Within r2SCAN meta-GGA, an O atom (bonded to 1 In and 2 Zn; to 2 In and 2 Zn without the defect; 3.13 Å from the defect) at interstitial H (charge -1; as a hydroxyl; nearest metals Zn at 2.5 Å, In at 2.7 Å, In at 2.9 Å, In at 2.9 Å and In at 3.1 Å) in amorphous In-Zn-O with In:Zn = 5:1 (remark: not checked against measurements; a learned potential made the glass; it may ionize in a larger cell; metals trap two of the electrons, and in HSE06 such forms are almost never as stable as charge +1; includes a lasting rearrangement of the glass; without the cell's charged background, about 0.2 eV higher per unit of positive charge; with the core hole its sign may differ) is found to have an O 1s binding energy shift in the initial-state approximation, relative to the O mean in the pristine film of -0.52 eV and an initial-state contribution to the O 1s binding energy shift, referenced to the same atom with no defect present of 0.02 eV.
Within r2SCAN meta-GGA, an O atom (bonded to 3 In and 1 Zn; 3.50 Å from the defect) at an O vacancy holding one H (charge -1; as H on metal; the missing O was bonded to 3 In and 1 Zn; nearest metals In at 1.6 Å, In at 2.0 Å, Zn at 2.3 Å, In at 2.7 Å and In at 3.6 Å) in amorphous In-Zn-O with In:Zn = 1:3 (remark: not checked against measurements; a learned potential made the glass; it may ionize in a larger cell; metals trap two of the electrons, and in HSE06 such forms are almost never as stable as charge +1; without the cell's charged background, about 0.2 eV higher per unit of positive charge; with the core hole its sign may differ) is found to have an O 1s binding energy shift in the initial-state approximation, relative to the O mean in the pristine film of -0.15 eV and an initial-state contribution to the O 1s binding energy shift, referenced to the same atom with no defect present of -0.24 eV.
An O atom (bonded to 1 Ga and 3 Zn; 3.03 Å from the defect) at an O vacancy (charge 0; the missing O was bonded to 2 Ga and 2 Zn; nearest metals Ga at 1.2 Å, Ga at 1.6 Å, Zn at 2.4 Å, Zn at 2.4 Å and Zn at 3.4 Å) in amorphous Ga-Zn oxide (Ga:Zn = 1:1) was studied in r2SCAN meta-GGA (remark: not checked against measurements; a learned potential made the glass; with the core hole its sign may differ), where its O 1s binding energy shift in the initial-state approximation, relative to the O mean in the pristine film equals 0.19 eV and its initial-state contribution to the O 1s binding energy shift, referenced to the same atom with no defect present equals -0.19 eV.
An O atom (bonded to 3 Ga; 3.69 Å from the defect) at interstitial H (charge +1; as a hydroxyl; nearest metals Ga at 2.3 Å, Ga at 2.5 Å, Ga at 2.5 Å, Ga at 2.9 Å and Zn at 3.0 Å) in amorphous 2:3:1 indium-gallium-zinc oxide was studied in r2SCAN meta-GGA (remark: not checked against measurements; a learned potential made the glass; includes a lasting rearrangement of the glass; without the cell's charged background, about 0.2 eV higher per unit of positive charge; with the core hole its sign may differ), where its O 1s binding energy shift in the initial-state approximation, relative to the O mean in the pristine film equals 0.63 eV and its initial-state contribution to the O 1s binding energy shift, referenced to the same atom with no defect present equals 0.70 eV.
An O atom (bonded to 1 In and 2 Ga; 3.17 Å from the defect) at interstitial H (charge -1; as a hydroxyl; nearest metals Ga at 2.5 Å, Ga at 2.6 Å, In at 2.9 Å, In at 3.1 Å and Ga at 3.3 Å) in amorphous In-Ga-O with In:Ga = 1:2 was studied in r2SCAN meta-GGA (remark: not checked against measurements; a learned potential made the glass; it may ionize in a larger cell; metals trap two of the electrons, and in HSE06 such forms are almost never as stable as charge +1; without the cell's charged background, about 0.2 eV higher per unit of positive charge; with the core hole its sign may differ), where its O 1s binding energy shift in the initial-state approximation, relative to the O mean in the pristine film equals -0.10 eV and its initial-state contribution to the O 1s binding energy shift, referenced to the same atom with no defect present equals -0.13 eV.
An O atom (bonded to 1 Ga and 2 Zn; 3.97 Å from the defect) at interstitial H (charge +1; as a hydroxyl; nearest metals Ga at 2.3 Å, Ga at 2.4 Å, Ga at 2.6 Å, Zn at 2.6 Å and Zn at 3.0 Å) in amorphous Ga-Zn oxide (Ga:Zn = 2:1) was studied in r2SCAN meta-GGA (remark: not checked against measurements; a learned potential made the glass; without the cell's charged background, about 0.2 eV higher per unit of positive charge; with the core hole its sign may differ), where its O 1s binding energy shift in the initial-state approximation, relative to the O mean in the pristine film equals -0.51 eV and its initial-state contribution to the O 1s binding energy shift, referenced to the same atom with no defect present equals -0.08 eV.
Within r2SCAN meta-GGA, an O atom (bonded to 3 Ga and 1 Zn; 3.06 Å from the defect) at an O vacancy (charge +2; the missing O was bonded to 2 Ga and 1 Zn; nearest metals Ga at 2.5 Å, Zn at 2.7 Å, Ga at 2.7 Å, Ga at 2.9 Å and Ga at 3.1 Å) in amorphous In-Ga-Zn oxide (In:Ga:Zn = 1:2:1) (remark: not checked against measurements; a learned potential made the glass; without the cell's charged background, about 0.2 eV higher per unit of positive charge; with the core hole its sign may differ) is found to have an O 1s binding energy shift in the initial-state approximation, relative to the O mean in the pristine film of 0.81 eV and an initial-state contribution to the O 1s binding energy shift, referenced to the same atom with no defect present of 0.22 eV.
Within r2SCAN meta-GGA, an O atom (bonded to 1 In and 2 Ga; 2.49 Å from the defect) at an O vacancy holding two H (charge 0; as two H on metals; the missing O was bonded to 3 Ga; nearest metals Ga at 1.6 Å, Ga at 2.1 Å, Ga at 2.4 Å, In at 3.3 Å and Ga at 3.4 Å) in amorphous In-Ga-O with In:Ga = 1:1 (remark: not checked against measurements; a learned potential made the glass; includes a lasting rearrangement of the glass; with the core hole its sign may differ) is found to have an O 1s binding energy shift in the initial-state approximation, relative to the O mean in the pristine film of 0.17 eV and an initial-state contribution to the O 1s binding energy shift, referenced to the same atom with no defect present of -0.33 eV.
An O atom (bonded to 1 In, 1 Ga and 2 Zn; to 1 In, 1 Ga and 1 Zn without the defect; 2.89 Å from the defect) at an O vacancy with one H 2.1 Å away (charge -1; as H on metal; the missing O was bonded to 1 Ga and 2 Zn; the metals nearest to the vacant site are Zn at 1.4 Å, Ga at 1.6 Å, Zn at 2.8 Å, Zn at 3.4 Å and Zn at 3.6 Å) in amorphous InGaZnO4 was studied in r2SCAN meta-GGA (remark: not checked against measurements; a learned potential made the glass; metals trap two of the electrons, and in HSE06 such forms are almost never as stable as charge +1; without the cell's charged background, about 0.2 eV higher per unit of positive charge; with the core hole its sign may differ), where its O 1s binding energy shift in the initial-state approximation, relative to the O mean in the pristine film equals -0.49 eV and its initial-state contribution to the O 1s binding energy shift, referenced to the same atom with no defect present equals 0.30 eV.
An O atom (bonded to 2 Ga and 2 Zn; to 2 Ga and 1 Zn without the defect; 3.14 Å from the defect) at an O vacancy (charge 0; the missing O was bonded to 1 Ga and 3 Zn; nearest metals Zn at 1.5 Å, Ga at 1.7 Å, Zn at 2.2 Å, Zn at 2.2 Å and Zn at 3.3 Å) in amorphous Ga-Zn-O with Ga:Zn = 1:2 was studied in r2SCAN meta-GGA (remark: not checked against measurements; a learned potential made the glass; with the core hole its sign may differ), where its O 1s binding energy shift in the initial-state approximation, relative to the O mean in the pristine film equals 0.19 eV and its initial-state contribution to the O 1s binding energy shift, referenced to the same atom with no defect present equals 0.17 eV.
Within r2SCAN meta-GGA, an O atom (bonded to 2 In and 2 Ga; 3.40 Å from the defect) at interstitial H (charge -1; as a hydroxyl; nearest metals Ga at 2.7 Å, Ga at 2.7 Å, In at 2.8 Å, In at 2.8 Å and Ga at 3.2 Å) in amorphous In-Ga-O with In:Ga = 3:1 (remark: not checked against measurements; a learned potential made the glass; metals trap two of the electrons, and in HSE06 such forms are almost never as stable as charge +1; includes a lasting rearrangement of the glass; without the cell's charged background, about 0.2 eV higher per unit of positive charge; with the core hole its sign may differ) is found to have an O 1s binding energy shift in the initial-state approximation, relative to the O mean in the pristine film of 0.30 eV and an initial-state contribution to the O 1s binding energy shift, referenced to the same atom with no defect present of -0.09 eV.
Within r2SCAN meta-GGA, an O atom (bonded to 3 In; 2.65 Å from the defect) at an O vacancy holding two H (charge +2; as one H on metal and a hydroxyl; the missing O was bonded to 3 In and 1 Zn; nearest metals In at 2.1 Å, In at 2.1 Å, In at 2.6 Å, Zn at 2.9 Å and In at 3.2 Å) in amorphous In-Zn oxide (In:Zn = 2:1) (remark: not checked against measurements; a learned potential made the glass; without the cell's charged background, about 0.2 eV higher per unit of positive charge; with the core hole its sign may differ) is found to have an O 1s binding energy shift in the initial-state approximation, relative to the O mean in the pristine film of 0.24 eV and an initial-state contribution to the O 1s binding energy shift, referenced to the same atom with no defect present of 0.16 eV.
Within r2SCAN meta-GGA, an O atom (bonded to 2 In and 1 Ga; 3.05 Å from the defect) at interstitial H (charge -1; as a hydroxyl; nearest metals Zn at 2.7 Å, In at 2.7 Å, In at 3.1 Å, Zn at 3.2 Å and Ga at 3.3 Å) in amorphous 1:4:1 indium-gallium-zinc oxide (remark: not checked against measurements; a learned potential made the glass; metals trap two of the electrons, and in HSE06 such forms are almost never as stable as charge +1; without the cell's charged background, about 0.2 eV higher per unit of positive charge; with the core hole its sign may differ) is found to have an O 1s binding energy shift in the initial-state approximation, relative to the O mean in the pristine film of -0.34 eV and an initial-state contribution to the O 1s binding energy shift, referenced to the same atom with no defect present of 0.25 eV.
An O atom (bonded to 3 Ga; 3.25 Å from the defect) at an O vacancy (charge +2; the missing O was bonded to 3 Ga; nearest metals Ga at 1.6 Å, Ga at 2.5 Å, Ga at 2.7 Å, Ga at 3.2 Å and Ga at 3.3 Å) in amorphous Ga2O3 was studied in r2SCAN meta-GGA (remark: not checked against measurements; a learned potential made the glass; without the cell's charged background, about 0.2 eV higher per unit of positive charge; with the core hole its sign may differ), where its O 1s binding energy shift in the initial-state approximation, relative to the O mean in the pristine film equals -0.12 eV and its initial-state contribution to the O 1s binding energy shift, referenced to the same atom with no defect present equals -0.32 eV.
An O atom (bonded to 2 In and 2 Zn; 3.38 Å from the defect) at interstitial H (charge -1; as a hydroxyl; nearest metals Zn at 2.3 Å, Zn at 2.4 Å, In at 2.8 Å, Zn at 3.0 Å and In at 3.0 Å) in amorphous In-Zn-O with In:Zn = 1:2 was studied in r2SCAN meta-GGA (remark: not checked against measurements; a learned potential made the glass; it may ionize in a larger cell; metals trap two of the electrons, and in HSE06 such forms are almost never as stable as charge +1; without the cell's charged background, about 0.2 eV higher per unit of positive charge; with the core hole its sign may differ), where its O 1s binding energy shift in the initial-state approximation, relative to the O mean in the pristine film equals 0.24 eV and its initial-state contribution to the O 1s binding energy shift, referenced to the same atom with no defect present equals 0.10 eV.
Within r2SCAN meta-GGA, an O atom (bonded to 2 In and 1 Zn; 3.18 Å from the defect) at interstitial H (charge -1; as H on metal; nearest metals Zn at 1.6 Å, Zn at 1.7 Å, In at 3.1 Å, In at 3.4 Å and Zn at 3.4 Å) in amorphous 5:1:6 indium-gallium-zinc oxide (remark: not checked against measurements; a learned potential made the glass; usually not the lowest form at this charge; includes a lasting rearrangement of the glass; without the cell's charged background, about 0.2 eV higher per unit of positive charge; with the core hole its sign may differ) is found to have an O 1s binding energy shift in the initial-state approximation, relative to the O mean in the pristine film of -0.19 eV and an initial-state contribution to the O 1s binding energy shift, referenced to the same atom with no defect present of 0.09 eV.
An O atom (bonded to 4 In; 3.15 Å from the defect) at an O vacancy holding one H (charge +1; as H on metal; the missing O was bonded to 3 In; nearest metals In at 2.0 Å, In at 2.5 Å, In at 3.2 Å, In at 3.3 Å and Ga at 3.5 Å) in amorphous 3:2:1 indium-gallium-zinc oxide was studied in r2SCAN meta-GGA (remark: not checked against measurements; a learned potential made the glass; without the cell's charged background, about 0.2 eV higher per unit of positive charge; with the core hole its sign may differ), where its O 1s binding energy shift in the initial-state approximation, relative to the O mean in the pristine film equals -0.15 eV and its initial-state contribution to the O 1s binding energy shift, referenced to the same atom with no defect present equals 0.06 eV.
An O atom (bonded to 3 In and 1 Zn; 3.86 Å from the defect) at an O vacancy (charge 0; the missing O was bonded to 2 In and 2 Zn; nearest metals In at 1.3 Å, Zn at 2.1 Å, In at 2.4 Å, Zn at 3.1 Å and Zn at 3.1 Å) in amorphous 2:1:3 indium-gallium-zinc oxide was studied in r2SCAN meta-GGA (remark: not checked against measurements; a learned potential made the glass; with the core hole its sign may differ), where its O 1s binding energy shift in the initial-state approximation, relative to the O mean in the pristine film equals 0.08 eV and its initial-state contribution to the O 1s binding energy shift, referenced to the same atom with no defect present equals 0.12 eV.
An O atom (bonded to 1 Ga and 3 Zn; 3.41 Å from the defect) at an O vacancy holding one H (charge -1; as H on metal; the missing O was bonded to 2 Ga and 1 Zn; nearest metals Ga at 1.5 Å, Ga at 1.7 Å, Zn at 2.1 Å, Zn at 3.2 Å and Zn at 3.4 Å) in amorphous 1:1:2 indium-gallium-zinc oxide was studied in r2SCAN meta-GGA (remark: not checked against measurements; a learned potential made the glass; metals trap two of the electrons, and in HSE06 such forms are almost never as stable as charge +1; without the cell's charged background, about 0.2 eV higher per unit of positive charge; with the core hole its sign may differ), where its O 1s binding energy shift in the initial-state approximation, relative to the O mean in the pristine film equals 0.01 eV and its initial-state contribution to the O 1s binding energy shift, referenced to the same atom with no defect present equals -0.28 eV.
An O vacancy holding one H (charge +1) in amorphous 5:1:3 indium-gallium-zinc oxide was studied in r2SCAN meta-GGA (remark: not checked against measurements; a learned potential made the glass; without the cell's charged background, about 0.2 eV higher per unit of positive charge; with the core hole its sign may differ; some sites aren't minima in HSE06; some sites include a lasting rearrangement of the glass), where its initial-state O 1s binding energy shift (averaged over O atoms within 4 Å of the defect, relative to the same atoms in the defect-free structure, mean of 18 sites) equals 0.07 eV, its initial-state O 1s core-electron binding energy shift (ΔCEBE) from the same atoms in the defect-free host, averaged over O within 4 Å of the defect, minimum of 18 sites sampled equals -0.11 eV and its maximum over 18 defect sites of the mean initial-state O 1s core-level binding-energy shift of O atoms within 4 Å of the defect, relative to the same atoms without the defect equals 0.18 eV.
Within r2SCAN meta-GGA, an O atom (bonded to 4 Zn; 3.68 Å from the defect) at interstitial H (charge -1; as H on metal; nearest metals Zn at 1.7 Å, Zn at 1.8 Å, Zn at 2.2 Å, Zn at 2.7 Å and Zn at 2.7 Å) in amorphous In-Zn-O with In:Zn = 1:5 (remark: not checked against measurements; a learned potential made the glass; usually not the lowest form at this charge; without the cell's charged background, about 0.2 eV higher per unit of positive charge; with the core hole its sign may differ) is found to have an O 1s binding energy shift in the initial-state approximation, relative to the O mean in the pristine film of -0.25 eV and an initial-state contribution to the O 1s binding energy shift, referenced to the same atom with no defect present of -0.10 eV.
An O atom (bonded to 2 In and 1 Zn; 2.64 Å from the defect) at an O vacancy (charge +2; the missing O was bonded to 3 In; nearest metals In at 1.8 Å, In at 2.4 Å, In at 2.5 Å, In at 3.2 Å and In at 3.3 Å) in amorphous In-Ga-Zn oxide (In:Ga:Zn = 10:1:1) was studied in r2SCAN meta-GGA (remark: not checked against measurements; a learned potential made the glass; without the cell's charged background, about 0.2 eV higher per unit of positive charge; with the core hole its sign may differ), where its O 1s binding energy shift in the initial-state approximation, relative to the O mean in the pristine film equals -0.27 eV and its initial-state contribution to the O 1s binding energy shift, referenced to the same atom with no defect present equals 0.22 eV.
Within r2SCAN meta-GGA, an O atom (bonded to 3 Ga; 2.52 Å from the defect) at an O vacancy holding one H (charge -1; as H on metal; the missing O was bonded to 1 In and 2 Ga; nearest metals Ga at 1.3 Å, Ga at 1.8 Å, In at 2.4 Å, Ga at 3.1 Å and Ga at 3.6 Å) in amorphous In-Ga-O with In:Ga = 1:5 (remark: not checked against measurements; a learned potential made the glass; the structure isn't a minimum in HSE06; it may ionize in a larger cell; metals trap two of the electrons, and in HSE06 such forms are almost never as stable as charge +1; without the cell's charged background, about 0.2 eV higher per unit of positive charge; with the core hole its sign may differ) is found to have an O 1s binding energy shift in the initial-state approximation, relative to the O mean in the pristine film of -0.89 eV and an initial-state contribution to the O 1s binding energy shift, referenced to the same atom with no defect present of -0.43 eV.
An O atom (bonded to 1 Ga and 3 Zn; 3.51 Å from the defect) at interstitial H (charge -1; as H on metal; nearest metals Zn at 1.8 Å, Ga at 1.8 Å, Zn at 2.2 Å, Zn at 2.5 Å and Zn at 2.7 Å) in amorphous 1:1:4 indium-gallium-zinc oxide was studied in r2SCAN meta-GGA (remark: not checked against measurements; a learned potential made the glass; usually not the lowest form at this charge; without the cell's charged background, about 0.2 eV higher per unit of positive charge; with the core hole its sign may differ), where its O 1s binding energy shift in the initial-state approximation, relative to the O mean in the pristine film equals 0.00 eV and its initial-state contribution to the O 1s binding energy shift, referenced to the same atom with no defect present equals 0.00 eV.